Calculated properties

At the HSE06 level, C substituting for O in ZnO (zinc oxide) (charge 0, spin 1, about C1 symmetry, nucleus: Zn with 3 O at 1.95 to 1.99 Å and 1 C at 2.04 Å, 2.04 Å from the atom with the most spin) shows a quadrupole coupling eQVzz/h of ⁶⁷Zn of 7.81 MHz, a field-gradient asymmetry η of 0.81, a net spin on the atom (in its Voronoi cell) of 0.104 electrons, a net s spin on the atom (in its PAW sphere) of 0.016 electrons, a net p spin on the atom (in its PAW sphere) of 0.040 electrons and a net d spin on the atom (in its PAW sphere) of 0.039 electrons.